When Re on the Ta site in anosovite-type Ta3N5 (8f site, 6-fold N coordination, ⟨d⟩ = 2.09 Å) is calculated with DFT-r2SCAN (remark: this charge state isn't settled), the rhenium Bader net charge at a total defect charge of -1 is 1.99 e and the rhenium Bader net charge at a total defect charge of -2 is 1.78 e.